First-principles data

According to BLYP, In$_3$HfN$_4$ (Pm$\bar{3}$m) (remark: doubtful: it includes the strain energy of another functional's geometry) has an energy of mixing from HfN and InN in the Fm-3m structure of 95.15 meV/atom.